Calculated properties

Calculations on Mg1 O6 Rb2 Se2 in R3̄m with r2SCAN shifted to the HSE06 gap yield a refractive index at long wavelengths of 1.75, an electronic permittivity of 3.07, a refractive index at 589 nm of 1.78, a birefringence at long wavelengths of 0.141, a birefringence at 589 nm of 0.152 and a Abbe number of 44.